Simulation summary

formula  system  functional  result
transition state of the gas-phase ligand exchange Ni(CH2CHCH2)Cp + SiH3N(CH3)2 → Ni(N(CH3)2)Cp + SiH3CH2CHCH2  on the triplet surface  ωB97X-D3(BJ)  Ni-C distance (breaking bond) 2.32 Å; Ni-C Mayer bond order (breaking bond) 0.74; Si-N distance (breaking bond) 1.95 Å; Si-N Mayer bond order (breaking bond) 0.60; Ni-N distance (forming bond) 2.02 Å; Ni-N Mayer bond order (forming bond) 0.53
product complex of the gas-phase ligand exchange Ni(CH2CHCH2)Cp + AlH3 → NiH(CH2CHCH2) + AlH2Cp  spin-zero state  ωB97X-D3(BJ)  Ni-C distance (bond that the reaction breaks) 3.57 Å; Ni-C Mayer bond order (bond that the reaction breaks) 0.00; Al-H distance (bond that the reaction breaks) 1.80 Å; Al-H Mayer bond order (bond that the reaction breaks) 0.43; Ni-H distance (bond that the reaction forms) 1.54 Å; Ni-H Mayer bond order (bond that the reaction forms) 0.48
product complex of the gas-phase silylation Ni(CH2CHCH2)Cp + SiH2Cl2 → Ni(SiHCl2)Cp + CH3CHCH2  spin-zero state  ωB97X-D3(BJ)  Ni-C distance (bond that the reaction breaks) 1.99 Å; Ni-C Mayer bond order (bond that the reaction breaks) 1.30; H-Si distance (bond that the reaction breaks) 4.08 Å; H-Si Mayer bond order (bond that the reaction breaks) 0.00; Ni-Si distance (bond that the reaction forms) 2.17 Å; Ni-Si Mayer bond order (bond that the reaction forms) 0.89
product complex of the gas-phase silylation Ni(CH2CHCH2)Cp + Si2H6 → Ni(SiH3)Cp + SiH3CH2CHCH2  spin-zero state  ωB97X-D3(BJ)  Ni-C distance (bond that the reaction breaks) 1.98 Å; Ni-C Mayer bond order (bond that the reaction breaks) 1.33; Si-Si distance (bond that the reaction breaks) 3.86 Å; Si-Si Mayer bond order (bond that the reaction breaks) 0.00; Ni-Si distance (bond that the reaction forms) 2.20 Å; Ni-Si Mayer bond order (bond that the reaction forms) 0.84
gaseous Ni(CO)2(NCMe)  name: (acetonitrile)dicarbonylnickel  ωB97X-D3(BJ)  Ni-C distance (center to ligand) 1.772 Å; Ni-N distance 1.933 Å; C-Ni-C angle 120 degrees; C-Ni-N angle 120 degrees
the gas-phase ligand exchange Ni(CH2CHCH2)2 + Zn(C2H5)2 → Ni(CH2CHCH2)(C2H5) + Zn(CH2CHCH2)(C2H5)  -  ωB97X-D3(BJ)  Ni-C distance (reacting bond in the first reactant) 1.97 Å; Ni-C Mayer bond order (reacting bond in the first reactant) 1.75; Hirshfeld charge on the Ni in the first reactant 0.10 e; Zn-C distance (reacting bond in the second reactant) 1.96 Å; Zn-C Mayer bond order (reacting bond in the second reactant) 0.97; Hirshfeld charge on the Zn in the second reactant 0.48 e
gaseous Ni(CO)3(SMe2)  name: tricarbonyl(dimethyl sulfide)nickel  ωB97X-D3(BJ)  Ni-C distance (center to ligand) 1.814 Å; Ni-S distance 2.293 Å; smallest C-Ni-C angle 112 degrees; largest C-Ni-C angle 113 degrees; smallest C-Ni-S angle 105 degrees; largest C-Ni-S angle 106 degrees